At the r²SCAN level, SrN$_6$ (Fddd) shows a volume of 14.9 Å³ per atom. At the HSE06 level, Ti$_3$MoSi$_2$ (Cmmm) (remark: doubtful: it includes the strain energy of another functional's geometry) shows a formation energy of -0.60 eV per atom. According to HSE06+D3(BJ), Tl$_3$Ga$_3$SeS$_2$Te$_3$ (P1) has an electron effective mass of 0.20 electron masses. According to r2SCAN+rVV10, Hg$_2$Ge$_2$Sb$_3$As (C2) has a volume of 29.4 Å³ per atom. According to r2SCAN0, AlSeCl$_7$ (P1) has a computed smallest direct gap of 5.053 eV. According to r²SCAN, Ba$_4$CoCuO$_6$ (C2/m) has a lowest optical phonon at the zone centre (negative if imaginary) of 74.42 cm⁻¹. At the r²SCAN level, Zn$_2$HfO$_4$ (Cmmm) shows a lowest optical phonon at the zone centre (negative if imaginary) of 72.12 cm⁻¹. According to r²SCAN, Hf2ZrGa3Al6 (Fmmm) has a mean distance from Zr to its 12 nearest neighbours of 2.911 Å.